Simulation summary

SbSe₃ in P4/mmm, no. 123 / PET-OMAD-S (machine-learned potential) / elastic constant C44 11.57 GPa / Poisson's ratio (Voigt–Reuss–Hill average) 0.358 / polycrystalline longitudinal sound velocity 4.081 km s⁻¹ / polycrystalline shear wave velocity 1.918 km s⁻¹ / Debye temperature ΘD from the average sound velocity 224.4 K
simple cubic germanium / GGA-PBE (remark: doubtful) / average electron speed at the Fermi level 13.94 10⁵ m/s
NaThCuS₃ in Cmcm, no. 63 / HSE / calculated Eg^dir 2.905 eV
Bi₂Se₂Te, two-dimensional crystal / HSEsol / E_vac − E_CBM 4.77 eV